When CsNaMnF6 (space group F-43m, No. 216) is calculated with MACE-MPA-0 (machine-learned potential) (remark: without LO-TO splitting), the maximum zone-center phonon frequency (no LO-TO splitting) is 553 cm⁻¹.
When WMo3Se8 (space group P-6m2) is calculated with r²SCAN+D3(BJ) (remark: without LO-TO splitting), the maximum zone-center phonon frequency (no LO-TO splitting) is 357 cm⁻¹.